At the rSCAN level, trigonal LaScGeN2O2 [#156] (remark: doubtful: it includes the strain energy of another functional's geometry) shows a formation energy per atom of -1.77 eV atom⁻¹.